Task: estimate the r2SCAN+rVV10 result for In₂Tl₃CsCl₆ in C2/m, #12.
Answer: mh* along b 0.71 m₀, m* of holes at 10° from the c-axis 1.1 m₀ and hole effective mass at 10 degrees from the direction perpendicular to the bc plane 3.4 m₀

Q: What does r2SCAN+rVV10 give for SnPaRbS₄ in Imma, #74?
A: The mh* along b is 0.48 m₀, the hole effective mass along the c axis is 0.90 m₀ and the m*h,a is 1.0 m₀.